{"compound": "YPtGe2 (105) surface", "space_group": "Immm, orthorhombic", "method": "r²SCAN", "CH4 adsorption energy ΔE_ads in the molecular state from r2SCAN [eV]": -0.18}
{"compound": "NaLiMoO4", "space_group": "Pnma, orthorhombic", "method": "r²SCAN", "E_f [eV atom⁻¹]": -2.2}
{"compound": "LuTa7Ru2 (001) surface", "space_group": "P4/mmm, tetragonal", "system": "another cut", "method": "r²SCAN", "E_vac − E_F [eV]": 2.5}
{"compound": "Heusler ScAu2Al", "method": "r2SCAN+rVV10", "crystallographic density D_x [g/cm^3]": 11.14, "E_hull (compound itself excluded from the hull) [meV/atom]": 25, "atomization energy per atom [eV atom⁻¹]": 4.62, "density of states at the Fermi level [per eV per atom]": 0.44}
{"compound": "InGeSbO6", "space_group": "P312", "method": "r2SCAN+rVV10", "net magnetic moment μ [μB per atom]": 0.0}
{"compound": "Pa2As3Se", "space_group": "P4/nmm", "method": "r²SCAN", "E_f [eV atom⁻¹]": -1.2}
{"compound": "YWTc2 (100) surface", "space_group": "Fm-3m, cubic", "method": "r2SCAN+rVV10", "surface formation energy [J/m²]": 2.5}
{"compound": "SmRh2Si2", "space_group": "I4/mmm, tetragonal", "method": "r²SCAN", "crystallographic density D_x [g/cm^3]": 8.24, "E_hull (compound itself excluded from the hull) [meV/atom]": -95, "density of states at the Fermi level [per eV per atom]": 0.47}